Computed values

## elementary step SiCH3* → CH3* + Si* on the Al/Cu-terminated η2-CuAl(001) surface, with cell axes ordered b < c < a
optB88-vdW//rev-vdW-DF2 results
remark: the same calculation in rev-vdW-DF2 missed its lab check
activation barrier from the adsorbed reactant: 0.87 eV